Simulation summary

[r2SCAN+U] monoclinic RbCrReO6 (space group C2): net moment = 0.22 μB per atom
[HSE06] Fr4Ca3Br10 (space group I4/mmm): theoretical least direct gap = 5.56 eV, theoretical band gap with spin-orbit coupling = 5.29 eV, theoretical least direct gap with spin-orbit coupling = 5.34 eV
[r2SCAN] Sr4MgAg (space group P21/m): nearest neighbours (Sr–Ag) = 3.25 Å, nearest neighbours (Sr–Mg) = 3.49 Å
[r2SCAN] Ti2Mn4Ga3 (space group C2/m): net moment = 0.00 μB per atom
[r2SCAN] monoclinic Bi3O5 (space group C2/m): interband ε2 (3 eV) = 1.9, interband ε2 (5 eV) = 5.8
[r2SCAN] tetragonal ScMn2Pt9 (space group P4/mmm): log moment slope with log volume = 0.48, hydrostatic bulk modulus = 223 GPa
[r2SCAN] TaSeO5 (space group P1): theoretical band gap = 3.66 eV
[r2SCAN+rVV10] tetragonal La4HfAs5 (space group I4): unscreened plasma energy of free electrons = 2.79 eV, least unscreened plasma energy over polarisations = 2.73 eV, lowest plasmon = 0.88 eV, width of clear window above plasmon = 0.00 eV, sunlight absorbed by an opaque piece = 63 %, daylight through a 10 nm film = 38 %